InGaS3 (Cmc21) was studied in rev-vdW-DF2, where its strong optical absorption onset E_onset at 10 μm⁻¹ equals 2.653 eV, its reflectance R at λ = 589 nm equals 27.18 %, its n(589 nm) equals 3.168, its extinction coefficient at 589 nm equals 0.170, its n(193 nm) equals 2.285 and its extinction coefficient at 193 nm equals 2.049.
cubic cobalt sulfarsenide (P2₁3, No. 198) was studied in DSH, where its strong optical absorption onset E_onset at 10 μm⁻¹ equals 2.519 eV, its reflectance R at λ = 589 nm equals 41.68 %, its n(589 nm) equals 4.643, its extinction coefficient at 589 nm equals 0.001, its n(193 nm) equals 1.838 and its extinction coefficient at 193 nm equals 2.674.